DFT results

DD-r2SCANH predicts that tetragonal AlGeO6Ta [P42nm, #102] has a theoretical band gap of 4.49 eV.
GW (G₀W₀@HSE06) predicts that triclinic C6H8Al2O4 [P-1, #2] has a theoretical band gap of 5.22 eV.
HSE06 gives monoclinic CdCsP2Sb [C2/m, #12] a theoretical band gap of 0.47 eV.
HSE06 predicts that TiNb2Ru4Al [R-3m] (+1% biaxial strain in the (0001) plane) has a theoretical band gap of 0.00 eV.
HSE06 gives tetragonal CdHgMgPbSe4 [I-4, #82] (at 6 GPa) a theoretical band gap of 1.69 eV.
HSE06+D3 gives cubic carbon dioxide (CO2) [Pa-3, #205] (at 1.5 GPa) a theoretical band gap of 8.73 eV.
PBEsol+DMFT predicts that cubic F6In2MnZn [Fm-3m, #225] ([110] axis strained uniaxially by -2%) has a theoretical band gap of 3.49 eV.
vdW-DF-cx gives monoclinic Ag2GeHgO4 [C2, #5] a theoretical band gap of 0.00 eV.
WC predicts that orthorhombic AuLaO3 [Ama2, #40] has a theoretical band gap of 1.89 eV.
HSE06+D3 gives monoclinic C2H8N2 [P21/c, #14] (at 1 GPa) a theoretical band gap of 5.92 eV.
r²SCAN predicts that monoclinic H2KO3PS [Cm, #8] has a theoretical band gap of 5.35 eV.
HSE06 gives Ir2Rh4Al3Ga3 [Pmmm] (+2.4% uniaxial strain along [100]) a theoretical band gap of 0.00 eV.